Simulation summary

compound & symmetry & case & theory & remark & result \\
\hline
Cu3Ni2Zn & P6/mmm, no. 191 & - & r2SCAN+rVV10 & - & calculated Eg 0.00 eV \\
Zn2SbTe & Amm2, no. 38 & - & PBEsol & - & wavenumber of the lowest-lying optical phonon at the Brillouin zone centre (negative if imaginary) 63.91 1/cm; dimensionless electron–phonon coupling λel-ph 0.672; mean free path of electrons at 300 K 5.471 nm \\
methane & C2/c, no. 15 & at 6 GPa & non-SCC DFTB+LJ (tight binding) & - & calculated minimum direct band gap 19.98 eV \\
SnSe2 & Fd-3m & - & r2SCAN+D3(BJ) & doubtful & imaginary refractive index (589 nm) 0.299 \\